Computed values

formula & system & functional & remark & result \\
\hline
F-43m BP with [Ge_P] = 2.7×10²¹ cm⁻³ (6.25% of P sites) & periodically repeated neutral dopants, lattice constants fixed at the undoped r2SCAN values, no SOC & HSE06 on r2SCAN geometries & not checked against measurements & shift on doping of the lowest level into which the valence band edge splits -1.311 eV; spectral weight of the lowest level into which the valence band edge splits 9 %; shift on doping of the second-lowest level into which the valence band edge splits 0.419 eV; spectral weight of the second-lowest level into which the valence band edge splits 89 % \\
B-doped InGaZnO$_4$ (R3m, 11.1% of Ga sites substituted, 1.4×10²¹ cm⁻³) & layered Ga/Zn ordering, periodically repeated neutral impurities of C$_s$ symmetry, r2SCAN lattice of the pure host crystal, spin-orbit coupling not included & HSE06 on r2SCAN geometries & not checked against measurements; another form is close in energy, and other methods may prefer it; the valence band edge is ill-defined & shift on doping of the lowest level into which the valence band edge splits -0.187 eV; spectral weight of the lowest level into which the valence band edge splits 45 %; shift on doping of the second-lowest level into which the valence band edge splits 0.272 eV; spectral weight of the second-lowest level into which the valence band edge splits 19 %; shift on doping of the third-lowest level into which the valence band edge splits 0.319 eV; spectral weight of the third-lowest level into which the valence band edge splits 16 % \\
Mg-doped SiGe (F-43m, 3.7×10²⁰ cm⁻³, 1.56% of Ge sites substituted) & chemically ordered alloy, periodic neutral impurities, r2SCAN lattice of the undoped host, spin-orbit coupling neglected & TASK on r2SCAN geometries & not checked against measurements; its carriers are neither clearly free nor bound; the valence band edge is ill-defined & shift on doping of the lowest level into which the valence band edge splits (minority spin) -0.281 eV; spectral weight of the lowest level into which the valence band edge splits (minority spin) 42 %; shift on doping of the second-lowest level into which the valence band edge splits (minority spin) 0.323 eV; spectral weight of the second-lowest level into which the valence band edge splits (minority spin) 56 % \\
Te-doped AlN (P63mc, 6.25% of N sites substituted, 3.0×10²¹ cm⁻³) & periodically repeated neutral dopants, lattice constants fixed at the undoped r2SCAN values, no SOC & r²SCAN & not checked against measurements; the structure may be peculiar to so small a cell & shift on doping of the lowest level into which the valence band edge splits (majority spin) -0.909 eV; spectral weight of the lowest level into which the valence band edge splits (majority spin) 33 %; shift on doping of the second-lowest level into which the valence band edge splits (majority spin) 0.447 eV; spectral weight of the second-lowest level into which the valence band edge splits (majority spin) 58 % \\
GaAs (F-43m) with F on 6.25% of the As sites (1.4×10²¹ cm⁻³) & periodically arranged neutral dopants, cell fixed to the undoped r2SCAN one, site point group mm2, spin-orbit interaction omitted & LAK on r2SCAN geometries & not checked against measurements; the host is distorted throughout the cell & shift on doping of the lowest level into which the valence band edge splits -0.285 eV; spectral weight of the lowest level into which the valence band edge splits 47 %; shift on doping of the second-lowest level into which the valence band edge splits 0.037 eV; spectral weight of the second-lowest level into which the valence band edge splits 28 % \\